Calculated properties

With DFT-HSE06, we obtain for Ga-site Mn in GaN (gallium nitride) (charge +2, spin 1, about C3v symmetry, nucleus: Ga with 4 N at 1.93 to 2.04 Å, 3.21 Å from the atom with the most spin, mean of 3 alike) (remark: the isotropic part lacks core polarization) an isotropic ⁶⁹Ga hyperfine coupling a of 21.7 MHz and an axial ⁶⁹Ga hyperfine coupling b (A∥ = a + 2b) of 1.72 MHz.